Calculated properties

Sr$_{2}$SbCl (P3m1), neutral Sb vacancy defect (VSb), 36-atom simulation cell, with respect to the elemental phases
functional: MACE-MPA-0 (machine-learned potential)
E$_{form}$: 3.26 eV

tantalum sulfide (TaS$_{2}$), 2D sheet
functional: DFT (PBE)
remark: doubtful
density of states N(E) averaged over approximately E$_{F}$ ± 0.4 eV: 0.614 states/eV per atom

antiperovskite Ca$_{3}$SnO
functional: DFT (PBEsol)
remark: doubtful
Hill-averaged shear modulus G$_{H}$: 48.32 GPa
VRH-averaged elastic modulus E: 114.3 GPa
elastic stiffness constant C$_{11}$: 114.8 GPa
elastic stiffness constant C$_{12}$: 32.76 GPa
elastic stiffness constant C$_{44}$: 53.92 GPa
Poisson's ratio from the Hill-averaged bulk and shear moduli: 0.183

ordered WS$_{1.5}$Te$_{0.5}$ (P3m1), neutral S antisite on the W site (SW) (next to 3 S and 3 Te), 24-atom simulation cell, with respect to the elemental phases
functional: DFT (LDA)
remark: doubtful: it includes the strain energy of another functional's geometry
E$_{form}$: 3.78 eV

ordered Hf$_{0.75}$Ti$_{0.25}$O$_{2}$ (I$\bar{4}$2m)
functional: optB88-vdW
average volume per atom: 11.1 A^3/atom

silver oxide (Ag$_{2}$O$_{3}$) (Fdd2), neutral Ag vacancy defect (VAg), 30-atom simulation cell
functional: DFT (PBEsol)
average outward movement of the atoms coordinating the defect site: -0.074 Å
maximum host-atom displacement Δr$_{max}$: 0.396 Å

beryllium zinc oxide (BeZnO$_{2}$) (I$\bar{4}$2d), (110) face, film thickness 6.1 Å
functional: DFT (PBE)
average nearest-neighbour interatomic distance: 1.675 Å
film thickness (nucleus to nucleus): 4.900 Å
shortest interatomic distance: 1.541 Å

titanium platinum nickel silicide (Ti$_{4}$Pt$_{3}$NiSi$_{8}$) (Pm), neutral Ti vacancy defect (VTi) (next to 2 Pt and 6 Si), 32-atom simulation cell
functional: DFT (PBE)
average outward movement of the atoms coordinating the defect site: -0.208 Å
maximum host-atom displacement Δr$_{max}$: 0.619 Å